Calculated properties

Tl2PbSiO4 in Pmn21 | r2SCAN+rVV10 | conduction-band effective mass along a: 0.34 mₑ | c-axis electron effective mass: 1.9 mₑ | m<sub>e</sub>*[010]: 2.2 mₑ
C<sub>13</sub>H<sub>15</sub>NOS<sub>2</sub> in P2<sub>1</sub> | r2SCAN+rVV10 | average partial charge on carbon by Bader partitioning: 0.10 e | average partial charge on hydrogen by Bader partitioning: 0.05 e | average partial charge on oxygen by Bader partitioning: -1.20 e | average partial charge on nitrogen by Bader partitioning: -1.22 e | average partial charge on sulfur by Bader partitioning: 0.15 e
C<sub>13</sub>H<sub>15</sub>ClMoO<sub>3</sub> in P-1 | r2SCAN+rVV10 | average QTAIM atomic volume of Mo: 12.9 Å^3 | average QTAIM atomic volume of H: 6.6 Å^3 | average QTAIM atomic volume of C: 9.6 Å^3 | average QTAIM atomic volume of O: 19.8 Å^3 | average QTAIM atomic volume of Cl: 30.6 Å^3
LiAg<sub>5</sub>Br<sub>2</sub>Cl<sub>4</sub> in Amm2 | r2SCAN+rVV10 | valence-band separation E<sub>v1</sub> − E<sub>v2</sub>: 0.06 eV
C<sub>12</sub>H<sub>8</sub>AgF<sub>3</sub>N<sub>2</sub>O<sub>4</sub>S in P-1 | r2SCAN+rVV10 | number of electrons in occupied 4d states per Ag atom: 9.8 | barycentre of the filled part of the Ag 4d band referenced to the valence band edge E<sub>v</sub>: -1.62 eV | number of electrons in occupied 2p states per C atom: 2.6 | barycentre of the filled part of the C 2p band referenced to the valence band edge E<sub>v</sub>: -5.53 eV | number of electrons in occupied 2p states per O atom: 4.8 | barycentre of the filled part of the O 2p band referenced to the valence band edge E<sub>v</sub>: -3.73 eV
Sc<sub>6</sub>PtGa<sub>2</sub> in Immm | r²SCAN | number of electrons in occupied 4p states per Ga atom: 2.8 | gallium 4p band centre (filled states only, Fermi level at zero): -1.92 eV
Ag<sub>3</sub>ZnGa<sub>12</sub> in P4/mmm | r²SCAN | Ag 4d projected DOS at the Fermi level (states/eV per Ag atom): 0.070 | Zn 3d projected DOS at the Fermi level (states/eV per Zn atom): 0.011 | Ga 4s projected DOS at the Fermi level (states/eV per Ga atom): 0.13 | Ga 4p projected DOS at the Fermi level (states/eV per Ga atom): 0.28
C<sub>12</sub>H<sub>26</sub>N<sub>2</sub>O<sub>10</sub> in P-1 | r2SCAN+rVV10 | electron effective mass m*: 6.90 mₑ
Nb<sub>2</sub>Ru<sub>3</sub>Si<sub>2</sub> in R3m | r²SCAN | basal-plane hole effective mass: 0.44 mₑ | hole mass parallel to the c-axis: 2.9 mₑ
HfVCAs in P-3m1 | r²SCAN | Hf-site V<sub>zz</sub>: 3.18 ×10²¹ V/m² | Hf-site field-gradient asymmetry parameter: 0.00 | Hf quadrupolar coupling constant C<sub>Q</sub> (absolute value): 259 MHz | position of the highest-frequency peak in the hafnium NQR spectrum: 55.6 MHz | V-site V<sub>zz</sub>: 0.15 ×10²¹ V/m² | V-site field-gradient asymmetry parameter: 0.00
La<sub>2</sub>AuAl<sub>2</sub> in C2/m | r²SCAN | average QTAIM atomic volume of La: 25.4 Å^3 | average QTAIM atomic volume of Au: 32.9 Å^3 | average QTAIM atomic volume of Al: 22.4 Å^3
SmZnSn in P6<sub>3</sub>/mmc | r²SCAN | imaginary dielectric function ε<sub>2</sub> (interband only) at 3 eV: 16 | imaginary dielectric function ε<sub>2</sub> (interband only) at 5 eV: 9.0
POCl<sub>2</sub>F in P2<sub>1</sub>/c | r2SCAN+rVV10 | enthalpy of formation: -1.73 eV/atom
Tb<sub>4</sub>HfAl<sub>15</sub> in R-3m | r²SCAN | shear modulus of elasticity: 67.2 GPa | Young's modulus (Y): 160 GPa | Poisson ratio (ν): 0.19 | D<sub>calc</sub>: 5.42 g cm⁻³ | bulk modulus B: 86.5 GPa | universal anisotropy: 0.08
Ni<sub>3</sub>Zn<sub>2</sub> in Fdd2 | r²SCAN | calculated band gap E<sub>g</sub>: 0.00 eV
Li2MnV(PO4)2 in P21/m | r2SCAN+U | Néel transition temperature: 26 K | mean-field critical temperature: 46 K | Weiss temperature: -50 K | width of the magnon spectrum: 8.1 meV | highest magnon speed: 2.1 km/s | lowest spin-wave speed c<sub>min</sub>: 0.41 km/s
TlCu<sub>2</sub>O<sub>4</sub> in C2/c | r²SCAN | enthalpy of formation: -0.74 eV/atom
Sc<sub>2</sub>Rh<sub>5</sub>GeSi<sub>2</sub> in P4/mbm | r²SCAN | imaginary dielectric function ε<sub>2</sub> (interband only) at 3 eV: 15 | imaginary dielectric function ε<sub>2</sub> (interband only) at 5 eV: 10
La<sub>4</sub>SBr<sub>5</sub> in C2/m | r2SCAN+rVV10 | average QTAIM atomic volume of La: 24.4 Å^3 | average QTAIM atomic volume of S: 26.6 Å^3 | average QTAIM atomic volume of Br: 37.5 Å^3
CaMg<sub>14</sub>Sb in Amm2 | r²SCAN | Ca 3d projected DOS at the Fermi level (states/eV per Ca atom): 0.65 | Sb 5s projected DOS at the Fermi level (states/eV per Sb atom): 0.014 | Sb 5p projected DOS at the Fermi level (states/eV per Sb atom): 0.28
La<sub>2</sub>YIn<sub>9</sub> in P4/mmm | r²SCAN | plasma frequency ω<sub>p</sub>: 5.17 eV | √⟨v_F²⟩: 7.31 ×10⁵ m/s | λ × ρ<sub>0</sub>: 14.6 ×10⁻¹⁶ Ω m² | lowest plasma frequency ω<sub>p</sub>: 5.14 eV | maximum plasma energy ħω_p: 5.24 eV | ρ × λ (best axis): 14.6 ×10⁻¹⁶ Ω m²
Mg<sub>2</sub>Ni<sub>3</sub>O<sub>8</sub> in C2/m | r2SCAN+U | band gap pressure coefficient: 0.4 meV/GPa | calculated volumetric deformation potential of the energy gap: -0.06 eV | calculated logarithmic volume derivative of the minimum direct bandgap: -0.05 eV | bulk modulus B: 156 GPa
RbK2Sn2Cl7 in Imm2 | r2SCAN+rVV10 | K quadrupolar coupling constant C<sub>Q</sub> (absolute value): 2.54 MHz | position of the highest-frequency peak in the potassium NQR spectrum: 1.38 MHz | Sn-site V<sub>zz</sub>: -12.7 ×10²¹ V/m² | Sn-site field-gradient asymmetry parameter: 0.34
KLiBeH4 in P21/m | r²SCAN | m<sub>e</sub>* (DOS): 2.9 mₑ | conduction-band effective DOS at 300 K: 1.2e+20 cm^-3 | CB1–CB2 separation: 0.28 eV | hole eff. mass: 2.7 mₑ | hole density-of-states effective mass: 9.3 mₑ | hole effective density of states (Nv) at 300 K: 7.1e+20 cm^-3